Computed values

TaLiO3 in R3c, LiNbO3-type structure, in tension along [2-1-13], other stresses relaxed
functional: RPBE
remark: not checked against measurements
engineering strain corresponding to the ideal tensile strength: 6.2 %

amorphous InGaZnO4 of low density (5.24 g/cm³), Ga atom (bonded to 4 O; to 5 O without the defect; 3.25 Å from the defect) at interstitial H (charge -1; as a hydroxyl; nearest metals Ga at 2.5 Å, In at 2.8 Å, Zn at 3.1 Å, Ga at 3.2 Å and Zn at 5.4 Å)
functional: r2SCAN
remark: not checked against measurements; a learned potential made the glass; it may ionize in a larger cell; metals trap two of the electrons, and in HSE06 such forms are almost never as stable as charge +1; includes a lasting rearrangement of the glass; without the cell's charged background, about 0.2 eV higher per unit of positive charge; with the core hole its sign may differ
initial-state chemical shift of the Ga 1s binding energy from its mean in the defect-free film: 0.61 eV
initial-state Ga 1s core-level binding energy shift relative to the same atom in the defect-free structure: 0.49 eV

Pca2₁ Hf0.5Zr0.5O2, (101) film at 0% biaxial strain, one quasi-random Hf16Zr16O64 cell, single domain, axis 1 the long one and 3 along the polarization as counted from fluorite
functional: r2SCAN
remark: not checked against measurements
piezoelectric constant e33: -1.38 C m⁻²
piezoelectric constant e31: -1.86 C m⁻²
piezoelectric constant e32: -1.66 C m⁻²
piezoelectric constant e15: -0.29 C m⁻²
piezoelectric constant e24: 0.68 C m⁻²

[Ta(C2H6O7P2)(OH)3(H2O)](aq), octahedral, singlet, ligand bound by 2 phosphoryl O, protonated at alcohol O and phosphoryl O ×2; ligand, in any protonation state: 1-hydroxyethane-1,1-diphosphonate
functional: B3LYP-D4/C-PCM with no outer waters
maximum harmonic frequency ω_max: 3843 cm^-1

gas-phase IrCl3 + SiH3 abstraction product complex before separation into IrCl2 and SiH3Cl, quartet
functional: ωB97X-D3(BJ)
Ir–Cl separation for the bond that undergoes scission in the reaction: 2.67 angstrom
Ir-Cl Mayer bond order (bond broken by the reaction): 0.24
d(Si–Cl) for the bond formed by the reaction: 2.10 angstrom
Si-Cl Mayer bond order (bond formed by the reaction): 0.98

gas-phase DEA reaction CH2Br2 + e⁻ → CHBr2 + H⁻
functional: ωB97M-V//ωB97X-D3(BJ)
remark: not checked against measurements
thermochemical threshold at 0 K: 3.36 eV

gas-phase dissociative ionization e⁻ + GaCl(OiPr) → GaCl⁺ + OiPr + 2 e⁻
functional: B2GP-PLYP-D3(BJ)//ωB97X-D3(BJ)
remark: not checked against measurements
thermochemical threshold at 0 K: 11.49 eV

a bilayer of α-In2Se3 (fourfold side down) on α-In2Se3 (fourfold side up) sliding from AcBbA BcCaB to AcBbA CaAbC stacking, under a vertical pressure of 4 GPa, sites lettered from the bottom, anions in capitals
functional: rev-vdW-DF2
remark: not checked against measurements; a layer's own planes slip at some shifts, so it may keep its form only by symmetry
lattice parameter fixed to that of the isolated monolayer: 4.057 angstrom
change in the vacuum-to-vacuum electric potential difference, top minus bottom: 34.3 mV
switchable 2D polarization (half the absolute change in out-of-plane dipole moment per unit area): 0.152 pC/m

step in which adsorbed AlH2 and adsorbed CuCl react to give adsorbed AlH2Cl and adsorbed Cu on Al-terminated θ-CuAl2(001)
functional: harmonic transition-state theory on optB88-vdW//rev-vdW-DF2
remark: the same calculation in rev-vdW-DF2 missed its lab check on barriers; the surface itself rearranges; the saddle is only one stage's, and another may be higher; DFT didn't follow the whole path
log₁₀(k_−1/s⁻¹), reverse step, per site with θ = 1 for each reacting adsorbate, T = 300 °C: 9.6

SiCl* on Si/Ti-terminated Ti5Si3(0001)
functional: rev-vdW-DF2
remark: this method missed its lab check; the program warned about an electronic state
E_f [SiH4(g)/HCl(g)/H2(g) reference]: -1.83 eV

the aqueous equilibrium [GeF2(OH)2(H2O)2] ⇌ [GeF2(OH)3]⁻ + H2O + H⁺
functional: DLPNO-CCSD(T)/CBS//B3LYP-D4 plus ωB97M-V/SMD solvation with no outer waters and a literature proton hydration energy
remark: the same calculation in ωB97M-V/SMD missed its lab check; the method's mean absolute error on like measurements is 4.4 log units
dissociation constant (pKa, 25 °C): -6.3

Sn substituting for one Mo atom 4.0 Å beneath the stepped Mo(321) surface
functional: BEEF-vdW on rescaled rev-vdW-DF2 geometries
remark: the same calculation in rev-vdW-DF2 missed its lab check on pure metals
E_sub (Sn replacing Mo, solid α-Sn and solid Mo references): 0.74 eV

Cr(001)/P4mm-BaTiO3(001)/Cr(001) junction in short circuit, 16 cation planes thick, ending in TiO2 below and BaO above, bcc Cr strained to fit the film, single domain, polarized away from the top interface, planes counted from the interface that the polarization points away from
functional: r²SCAN+rVV10
remark: not checked against measurements; an interface reacted
mean cation Bader charge q_Bader in cation plane 1: 1.45 e
mean cation Bader charge q_Bader in cation plane 2: 2.19 e
mean cation Bader charge q_Bader in cation plane 3: 1.56 e
mean cation Bader charge q_Bader in cation plane 4: 2.24 e
mean cation Bader charge q_Bader in cation plane 5: 1.56 e
mean cation Bader charge q_Bader in cation plane 6: 2.27 e

gas-phase ion-pair formation e⁻ + WCl5(OMe2) → WCl4(OMe2)⁺ + Cl⁻ + e⁻
functional: PBE0-D3(BJ)//ωB97X-D3(BJ)
remark: not checked against measurements
thermochemical threshold at 0 K: 6.64 eV

ZrO2 (polar orthorhombic Pca2₁) doped with Mg on 3.12% of the cation sublattice and charge-balanced by vacancies on 1.56% of O sites, (001) film at -1% biaxial strain, one quasi-random Zr31MgO63 cell, uniform polarization reversal through the tetragonal structure
functional: HSE06 on r²SCAN+rVV10 geometries
calculated bandgap (at the transition state): 5.46 eV

hydroxylated m-HfO2(-111) with terminal and bridging OH coverages of 2.3 and 2.3 nm⁻², C atom (in C7H9Ru; bonded to 2 H and 2 C) of the adsorbed product of the step O-H* + Ru(EtCp)(dmpd) → O-Ru(EtCp)* + Hdmpd (dmpd = 2,4-dimethylpentadienyl), coverage 0.76 per nm²
functional: r²SCAN ΔSCF on r²SCAN+rVV10 geometries
remark: its lab check passed, but had no case like this; the product may have lower forms
C 1s XPS peak position on a binding-energy scale zeroed at the adsorbate-free surface's vacuum level and calibrated with one measured line: 290.29 eV